First-principles data

clean Si(001)-(2×1) under −1.5% biaxial strain, reaction SiH2Cl2(g) → SiHCl2* + H* (dissociative adsorption) at the two atoms of one dimer (bare Si and bare Si), cell cross-section 2.29 nm² parallel to the surface
functional: RPBE//r2SCAN+rVV10
remark: not checked against measurements
reactant adsorption energy (negative if bound): 0.18 eV
overall reaction energy, from the separated reactants to the product: -1.60 eV

NH2-functionalized α-cristobalite SiO2(101) with 4.9 groups/nm², reaction N-H* + Sn(NMe2)4 → N-Sn(NMe2)3* + HNMe2 (first ligand exchange), cell cross-section 1.63 nm² parallel to the surface
functional: r2SCAN+rVV10
remark: not checked against measurements; the surface is metastable, as it has a lower form
reactant adsorption energy (negative if bound): -0.88 eV
overall reaction energy, from separated reactants to separated products: -0.67 eV
reaction energy at the most stable site found, from separated reactants to separated products: -0.79 eV
reaction energy from separated reactants to adsorbed products, before desorption: -0.82 eV
E_des (product): 0.15 eV